revTPSS gives CsKTa2O6 (Fm-3m) (remark: doubtful: it includes the strain energy of another functional's geometry) an alloy formation enthalpy from the Pm-3m parent compounds KTaO3 and CsTaO3 of 13.64 meV atom⁻¹.